Compound & Symmetry & Theory & Result \\
\hline
ScHfRuRh & P4mm & r²SCAN & quadrupole coupling size (Hf) 236 MHz; highest NQR line (Hf) 50.6 MHz; field gradient Vzz (Ru) 2.30 ×10²¹ V/m²; field gradient's asymmetry (Ru) 0.00; quadrupole coupling size (Ru) 25.5 MHz; highest NQR line (Ru) 7.66 MHz \\
tetragonal InAg6Mg & #123 & r²SCAN & unscreened plasma energy of free electrons 7.64 eV; least unscreened plasma energy over polarisations 7.52 eV; plasmonic quality −ε1/ε2 at 633 nm 1.6; sunlight absorbed by an opaque piece 17 %; daylight through a 10 nm film 38 %; width of hyperbolic range 0.00 eV \\
tetragonal Pt3MgY2Si4 & #115 & r²SCAN & calculated band gap 0.0 eV \\
orthorhombic Rb2PO3F & #62 & r²SCAN & bulk over shear modulus 2.50; longitudinal sound speed 3.58 km/s; transverse sound speed 1.83 km/s; mean sound speed 2.05 km/s; Debye temperature 232 K; minimum lattice thermal conductivity 0.58 W/(m K) \\
trigonal VYTlCl6 & #163 & r2SCAN+U+rVV10 & sizes of spin moments (with spin-orbit coupling, V) 2.50 μB \\
trigonal SnZrHfC & #164 & r²SCAN & plasma frequency 4.87 eV; rms Fermi velocity 6.26 ×10⁵ m/s; resistivity times mean free path 14.8 ×10⁻¹⁶ Ω m²; lowest plasma frequency 3.20 eV; highest plasma frequency 5.52 eV; resistivity times mean free path along best axis 12.2 ×10⁻¹⁶ Ω m² \\
tetragonal SnAlPd2Sr & #129 & r²SCAN & electrons per atom (filled shells, Pd 4d) 9.4; band centre from the Fermi level (filled shells, Pd 4d) -3.39 eV; electrons per atom (filled shells, Al 3p) 2.2; band centre from the Fermi level (filled shells, Al 3p) -2.74 eV; electrons per atom (filled shells, Sn 5s) 1.5; band centre from the Fermi level (filled shells, Sn 5s) -7.58 eV \\
orthorhombic CoCrP2 & #31 & r²SCAN & electrons per atom (filled shells, Cr 3d) 5.2; band centre from the Fermi level (filled shells, Cr 3d) -2.78 eV; electrons per atom (filled shells, Co 3d) 7.9; band centre from the Fermi level (filled shells, Co 3d) -2.39 eV; electrons per atom (filled shells, P 3p) 3.6; band centre from the Fermi level (filled shells, P 3p) -4.83 eV \\
tetragonal CoMoTiHf & #99 & r²SCAN & volume 16 Å³ per atom \\
orthorhombic Al4Co2Sc5 & #55 & r²SCAN & largest spin moment within a sphere 0.84 μB; mean spin splitting in the top 1 eV of filled states 0.021 eV; mean spin splitting in the bottom 1 eV of empty states 0.018 eV; largest spin polarisation of a current 6 %; best other order less best altermagnet -0.3 meV per magnetic atom \\
HfTaRu2 & P4/mmm & r²SCAN & site moments (Ru) 0.23 μB \\
triclinic PdAgNa2Br6 & #1 & r2SCAN+rVV10 & nearest neighbours (Pd–Br) 2.56 Å; nearest neighbours (Ag–Br) 2.70 Å; nearest neighbours (Na–Br) 2.89 Å \\
Ba2La4Ti5O18 & R3m & r²SCAN & volume 12 Å³ per atom \\
hexagonal MnV3Ta2 & #194 & r²SCAN & plasma frequency 3.19 eV; rms Fermi velocity 3.79 ×10⁵ m/s; resistivity times mean free path 18.9 ×10⁻¹⁶ Ω m²; lowest plasma frequency 3.15 eV; highest plasma frequency 3.26 eV; resistivity times mean free path along best axis 18.7 ×10⁻¹⁶ Ω m² \\
tetragonal Ga2CaSiN4 & #121 & r2SCAN + spin-orbit coupling & valence spin splitting 0.00 meV; conduction spin splitting 0.00 meV \\
tetragonal Pd4RuTi3 & #123 & r²SCAN & field gradient Vzz (Ru) -4.59 ×10²¹ V/m²; field gradient's asymmetry (Ru) 0.00; quadrupole coupling size (Ru) 51.1 MHz; highest NQR line (Ru) 15.3 MHz \\
RbYCoCl6 & C2 & r2SCAN+U+rVV10 & electron mass (along b) 30 m_e \\
triclinic MoNb2O8 & #1 & r²SCAN & shear modulus 55.6 GPa; Young's modulus 147 GPa; Poisson ratio 0.33; density 4.39 g/cm³; hydrostatic bulk modulus 134 GPa; universal anisotropy index 0.71 \\
monoclinic AcSm2Cs3Te6 & #12 & r2SCAN+rVV10 & electron density of states mass 1.2 m_e; effective density of conduction states at 300 K 3.2e+19 per cm³; distance to the next conduction band 0.27 eV; hole mass 0.68 m_e; hole density of states mass 1.2 m_e; effective density of valence states at 300 K 3.4e+19 per cm³ \\
Ca4Si2O7F2 & P21/c & r²SCAN & electron density of states mass 0.54 m_e; effective density of conduction states at 300 K 9.8e+18 per cm³; distance to the next conduction band 1.01 eV; hole mass 7.2 m_e; hole density of states mass 8.9 m_e; effective density of valence states at 300 K 6.6e+20 per cm³ \\
tetragonal Sn2In8Mg & #123 & r²SCAN & mean Bader charge (Mg) 1.43 e; mean Bader charge (In) -0.13 e; mean Bader charge (Sn) -0.18 e \\
monoclinic Sc2BaO4 & #15 & GW (G₀W₀@r2SCAN) & calculated least direct gap 6.42 eV; quasiparticle weight at valence top 0.77; quasiparticle weight at conduction bottom 0.80; calculated band gap with spin-orbit coupling 6.41 eV; calculated least direct gap with spin-orbit coupling 6.41 eV \\
tetragonal VTlCs2Se4 & #121 & r2SCAN+rVV10 & mean electron effective mass 1.70 electron masses \\
orthorhombic Bi3Rh & #62 & r2SCAN+rVV10 & unscreened plasma energy of free electrons 3.43 eV; least unscreened plasma energy over polarisations 2.80 eV; lowest plasmon 16.32 eV; sunlight absorbed by an opaque piece 41 %; daylight through a 10 nm film 17 %; width of hyperbolic range 0.00 eV \\